Calculated properties

| Compound | Symmetry | System | Functional | Net spin moment of the cell [μB] | Largest spin moment on one atom [μB] |
|---|---|---|---|---|---|
| BaSb2B2O7 | R32 | Hg_B center, 1 out of 6 | r2SCAN+D3(BJ)-ATM | 1 | 0.157 |
| PtBr2I2 | Cmmm | Te_I center, 1 out of 10 | HLE17 | 0.999 | 0.573 |